Zr2TiCo2Si3 (Cmc21) by r2SCAN+rVV10 (remark: doubtful: it includes the strain energy of another functional's geometry) → mixing enthalpy with respect to Cmcm Zr₃Co₂Si₃ and Cmcm Ti₃Co₂Si₃ 14.29 meV/atom